We ran HSE06 on an O vacancy near the interface of amorphous HfO2 on amorphous SiO2 (5.5 Å into the amorphous HfO2 from interface 1, total charge 0, reaction: the O vacancy + H2 → 2 H on its cations) (remark: one path at one site in one model; not checked against measurements) and found that its IS energy referenced to the separated reactants, neutral site and gas-phase H2 is 0.49 eV, its saddle-point energy relative to the neutral site and H2 at infinite separation is 0.60 eV and its energy of the final state with respect to the neutral site plus free H2 is -1.69 eV.
We ran RPBE on oxygen vacancy (V_O) close to the interface between amorphous Al2O3 and amorphous InGaZnO4 (6.4 Å into the amorphous InGaZnO4 from interface 1, total charge 0, reaction: the O vacancy + H2 → 2 H on its cations) (remark: one path at one site in one model; an end point may not be fully relaxed; not checked against measurements) and found that its IS energy referenced to the separated reactants, neutral site and gas-phase H2 is 0.94 eV.
We ran r2SCAN on a missing oxygen atom near the interface of o-Hf0.5Zr0.5O2(100) on a-SiO2 (0.7 Å into the orthorhombic Hf0.5Zr0.5O2 from interface 1, total charge 0, reaction: the O vacancy + H2 → 2 H on its cations) (remark: one path at one site in one model; the start was held apart, and is no minimum; the H2 is bound to the site; not checked against measurements) and found that its IS energy referenced to the separated reactants, neutral site and gas-phase H2 is 0.63 eV.
When oxygen vacancy (V_O) close to the interface between amorphous HfO2 and amorphous InGaZnO4 (0.5 Å into the amorphous InGaZnO4 from interface 2, total charge 0, reaction: the O vacancy + H2 → 2 H on its cations) is calculated with r2SCAN (remark: one path at one site in one model; the H2 is bound to the site; the start is hardly a minimum; the reactants have a lower arrangement; not checked against measurements), the IS energy referenced to the separated reactants, neutral site and gas-phase H2 is 1.16 eV.
When oxygen vacancy (V_O) close to the interface between amorphous SiO2 and amorphous InGaZnO4 (1.3 Å into the amorphous InGaZnO4 from interface 1, total charge 0, reaction: the O vacancy + H2 → 2 H on its cations) is calculated with RPBE (remark: one path at one site in one model; not checked against measurements), the IS energy referenced to the separated reactants, neutral site and gas-phase H2 is 0.97 eV, the saddle-point energy relative to the neutral site and H2 at infinite separation is 1.58 eV and the energy of the final state with respect to the neutral site plus free H2 is 1.07 eV.
When a regular Hf-O bond near the interface of amorphous HfO2 on amorphous In3GaZn2O8 (1.7 Å into the amorphous HfO2 from interface 1, total charge 0, reaction: among the atoms of Hf-O + H2, a step that breaks Zn-O and H-H and forms In-H, Zn-O and O-H) is calculated with r2SCAN+rVV10 (remark: one path at one site in one model; not checked against measurements), the IS energy referenced to the separated reactants, neutral site and gas-phase H2 is 0.10 eV and the energy of the final state with respect to the neutral site plus free H2 is 0.00 eV.
When a pristine Al–O bond near the a-Al2O3/bixbyite In2O3(001) interface (2.0 Å into the amorphous Al2O3 from interface 2, total charge 0, reaction: Al-O + H2 → Al-H + H-O) is calculated with HSE06 (remark: one path at one site in one model; may include a change elsewhere in the stack; not checked against measurements), the IS energy referenced to the separated reactants, neutral site and gas-phase H2 is 2.05 eV, the saddle-point energy relative to the neutral site and H2 at infinite separation is 2.37 eV and the energy of the final state with respect to the neutral site plus free H2 is 1.76 eV.
We ran r2SCAN+rVV10 on a regular Si-O bond near the interface of nitrided SiO2 on 4H-SiC(11-20) (0.7 Å into the amorphous SiO2 from interface 1, total charge 0, reaction: Si-O + H2 → Si-H + H-O) (remark: one path at one site in one model; not checked against measurements) and found that its IS energy referenced to the separated reactants, neutral site and gas-phase H2 is 0.10 eV, its saddle-point energy relative to the neutral site and H2 at infinite separation is 2.55 eV and its energy of the final state with respect to the neutral site plus free H2 is 1.99 eV.
We ran r2SCAN on a near-interface oxygen vacancy in the Al2O3/Ga-terminated GaAs(001) stack (0.1 Å into the amorphous Al2O3 from interface 1, the upper cation-terminated (001) face of GaAs against Al2O3, total charge 0, reaction: the O vacancy + H2 → 2 H on its cations) (remark: one path at one site in one model; not checked against measurements) and found that its IS energy referenced to the separated reactants, neutral site and gas-phase H2 is 0.53 eV, its saddle-point energy relative to the neutral site and H2 at infinite separation is 0.80 eV and its energy of the final state with respect to the neutral site plus free H2 is -0.59 eV.
We ran HISS on oxygen vacancy (V_O) close to the interface between amorphous HfO2 and amorphous InGa3Zn2O8 (5.5 Å into the amorphous HfO2 from interface 2, total charge 0, reaction: the O vacancy + H2 → 2 H on its cations) (remark: one path at one site in one model; the start was held apart, and is no minimum; the H2 is bound to the site; may include a change elsewhere in the stack; the path dips below its start; not checked against measurements) and found that its IS energy referenced to the separated reactants, neutral site and gas-phase H2 is 0.79 eV.
When a regular Ga-O bond near the interface of amorphous HfO2 on amorphous InGaZn4O7 (2.1 Å into the amorphous InGaZn4O7 from interface 1, total charge 0, reaction: Ga-O + H2 → Ga-H + H-O) is calculated with HSE06 (remark: one path at one site in one model; not checked against measurements), the IS energy referenced to the separated reactants, neutral site and gas-phase H2 is 1.16 eV and the saddle-point energy relative to the neutral site and H2 at infinite separation is 1.43 eV.
We ran RPBE on an O vacancy near the interface of SiO2 on the polar faces of GaN (0.7 Å into the amorphous SiO2 from interface 1, the Ga face, (0001), of GaN against SiO2, total charge 0, reaction: the O vacancy + H2 → 2 H on its cations) (remark: one path at one site in one model; not checked against measurements) and found that its IS energy referenced to the separated reactants, neutral site and gas-phase H2 is 0.29 eV, its saddle-point energy relative to the neutral site and H2 at infinite separation is 0.62 eV and its energy of the final state with respect to the neutral site plus free H2 is -0.83 eV.